At the PET-OMat-S (machine-learned potential) level, Ta2Nb in P4/nmm (remark: without LO-TO splitting) shows a highest phonon wavenumber at q = 0 (without LO–TO splitting) of 188 cm^-1.
According to HSE06+D3(BJ), ZrSe2I2 in C2/m (remark: without LO-TO splitting) has a highest phonon wavenumber at q = 0 (without LO–TO splitting) of 333 cm^-1.
At the DFT (PBEsol) level, cristobalite-type AlPO4 in I-4 (+0.75% uniaxial strain along [100]) (remark: without LO-TO splitting) shows a highest phonon wavenumber at q = 0 (without LO–TO splitting) of 1097 cm^-1.
According to DFT-LDA, In3AlP3N in Pmm2 has a calculated VBM–CBM gap of 0.0 eV.
According to HSE06 hybrid DFT, β-Nb2N has a cell volume per atom of 13 Å³ per atom.
At the DFT (PBEsol) level, chalcostibite CuSbS2 ([010] axis strained by -2.4%, remaining dimensions unchanged) shows a calculated min. direct gap of 1.068 eV. Experimentally, unstrained CuSbS2 (Pnma) has a smallest direct gap of 1.6 eV (300 K, optical absorption).
At the DFT (PBEsol) level, RuPd5 in P-62m (+3% uniaxial strain along [11-20], other dimensions held) shows a frequency of the lowest Γ-point optical mode (negative values denote imaginary frequencies) of 95.02 cm^-1.
At the DFT (PBEsol) level, Cs2Li2PtO4 in C2/m shows a calculated min. direct gap of 0.904 eV.
At the DFT-LDA level, InAl2As2Sb in Cm shows a cell volume per atom of 26 Å³ per atom.
At the CHGNet 0.3.0 (machine-learned potential) level, Cd2SSe in I41/amd (+0.75% biaxial strain in the (001) plane) shows a cell volume per atom of 23 Å³ per atom.
According to DFT (PBEsol), CdHg5Se2Te4 in C2 has a cell volume per atom of 32 Å³ per atom.
At the HSE06 hybrid DFT level, ScBiS2 in C2/c (uniaxial strain ε = -2.4% along [010]) shows a density of states within about 0.2 eV of the Fermi energy of 0.127 states/eV per atom and a uniaxial stress (+ tensile, − compressive) of -2.202 GPa.
At the DFT (PBEsol) level, AgLi2PS4 in I-42m (under +6.75% shear between [100] and [001]) shows a calculated VBM–CBM gap of 2.0 eV.
At the DFT (PBEsol) level, LiTlS in P3m1 (remark: without LO-TO splitting) shows a highest phonon wavenumber at q = 0 (without LO–TO splitting) of 373 cm^-1.
According to PET-MAD-S 1.6 (machine-learned potential), Ca3SiO in Imma (under biaxial strain of +2% in the (001) plane) has a frequency of the lowest Γ-point optical mode (negative values denote imaginary frequencies) of -36.05 cm^-1.
According to PBEsol+U, MgCu2Zn2O5 in R3m has a density of states within about 0.2 eV of the Fermi energy of 0.546 states/eV per atom.
At the optPBE-vdW level, SiGeBi2Se6 in P31m shows a ΔE_f of -0.4 eV/atom.
According to DFT-LDA, K2AgSb in Cmcm (uniaxial strain ε = -2.25% along [100]) has a calculated VBM–CBM gap of 1.0 eV.
At the DFT (PBEsol) level, BSiGeP in Cc shows a bulk modulus of 115 GPa.
According to PET-MAD-S 1.6 (machine-learned potential), CaSrNF in R3m has a cell volume per atom of 18 Å³ per atom.
According to r2SCAN meta-GGA, AuGaSe2 in I-42m has a one-third of the trace of the high-frequency dielectric tensor of 7.049 and a static refractive index n(0) averaged over directions of 2.655.
At the r²SCAN+rVV10 level, SrYCuSe3 in Cmcm shows a cell volume per atom of 24 Å³ per atom.
At the r2SCAN meta-GGA level, ordered Hg0.6Zn0.4Te in I-4m2 ([001] axis strained by +2.4%, remaining dimensions unchanged) shows an average nearest-neighbor distance ⟨d_NN⟩ of 2.757 Å, a distance from tellurium to the closest atom in its first coordination shell of 2.695 Å and a maximum first-shell bond length around tellurium of 2.857 Å.
According to PET-OMAD-S (machine-learned potential), Cs2LiAlCl6 in Fm-3m has a ΔE_f of -1.9 eV/atom.